First-principles data

r²SCAN gives hydrogen at an interstitial site (Hᵢ) in In₂MgN₂ (space group R3̄m) a change in cell volume induced by one extra hydrogen atom of 7.9 Å³ and a net cell magnetic moment change ΔM for one added H atom of 0.00 Bohr magnetons.

r²SCAN predicts that TcBi₃BaNa₂O₁₃ (space group P3̄) has a r2SCAN electronic dielectric constant of 3.84.

r²SCAN+U (on a learned potential's structures, which DFT didn't relax again where its forces were small, with any size correction from that potential's own relaxations) gives MgMn2O3 (space group P-3m1) (ion: H, by: interstitial, directions: 1) a hydrogen interstitial migration energy along the most favorable pathway of 0.39 eV.

r²SCAN+rVV10 predicts that Cd₆CuLi₃ (space group P2₁/m) has a shear modulus μ of 17 GPa and a tensile modulus of 47 GPa.

r²SCAN gives the (210) facet of double perovskite InBa₂SbO₆ a surface energy per unit area of 1.33 J/m^2.

r²SCAN+U gives Ni₃CdF₈ (space group R3̄) a formation energy from the elements of -2.33 eV/atom.

r²SCAN+rVV10 predicts that Be₃Bi₂S₆ (space group I4̄3m) has a formation energy from the elements of -0.81 eV/atom.

r²SCAN predicts that Pb2Lu11Y11O36 (space group Pm) has a bulk modulus of 140 GPa.